At the PET-OMAD-S (machine-learned potential) level, Pt2SeS (Fmmm) (remark: doubtful: the cell and its end members may not have kept one structure) shows an enthalpy of mixing ΔH_mix from the P42/mmc end members PtS and PtSe of 20.23 meV/atom.